Computed values

Within r²SCAN+rVV10, an isolated slab with 5 metal-atom layers built from bulk P21/c HfO₂ in the (111) orientation (with 6 H2O taken up on each face per 49 Å² cell) (remark: not checked against measurements) is found to have an average metal–OH bond length of surface μ_2-OH of 2.12 Å, an average Bader charge of surface OH bonded to 2 cations of -0.68 e, an average Bader charge of surface H₂O not bonded to any cation of 0.00 e, a mean cation–H₂O bond distance for 1-fold coordinated H₂O at the surface of 2.30 Å and a mean net Bader charge of H₂O attached to 1 cation at the surface of 0.00 e.
Within HSE06 on r²SCAN+rVV10 geometries, orthorhombic antipolar Hf₀.₅Zr₀.₅O₂ (space group No. 61, Pbca) containing gallium on 6.25% of its cation sites and charge-balancing oxygen vacancies on 1.56% of its O sites (clamped to the polar phase's (001) plane at -2% biaxial strain, in its own lowest orientation, one quasi-random Hf15Zr15Ga2O63 cell) (remark: not checked against measurements) is found to have a total energy relative to the ferroelectric orthorhombic (Pca2_1) film of -27.5 meV per formula unit.
Within r²SCAN+rVV10, the reaction Co(C5H5)(CO)* → Co(C5H5)* + CO* (further dissociation; following CoCp(CO)2 → Co(C5H5)(CO)* + CO*; the grafted Co is bonded to three Ir of the surface) on Ir(111) clean surface (1.02 nm² cell) (remark: a structure isn't fully relaxed; other bonds change too; the initial surface has a lower form) is found to have a ZPE correction to the reaction energy of 0.01 eV.
the aqueous cleavage of the Si-O bond of Si(CH2SiH3)(OH)2-OSiH3 (a cluster model of a low-k film or a silane's monolayer) by HF2⁻ (3 further explicit waters, etchant at 1 mol/L, associative path) was studied in ωB97M-V/SMD//B3LYP-D4 (remark: this method missed its lab check), where its Gibbs energy change ΔG for forming the prereaction complex from the separated reactants at 25 °C equals 9.9 kJ mol⁻¹, its relative Gibbs energy of TS1 (Si-F bond forming and H transfer, 25 °C, separated reactants taken as zero) equals 60.5 kJ mol⁻¹, its relative Gibbs energy of intermediate 1 (adduct, 25 °C, separated reactants = 0) equals 33.5 kJ mol⁻¹, its ΔG‡ of TS2 (3 H transfers) measured from the separated reactants at 25 °C equals 78.1 kJ mol⁻¹, its ΔG(separated reactants → adduct Int2) at 25 °C equals 40.3 kJ mol⁻¹ and its Gibbs free energy of TS3 (Si-O bond cleavage and H transfer) relative to the separated reactants at 25 °C equals 54.2 kJ mol⁻¹.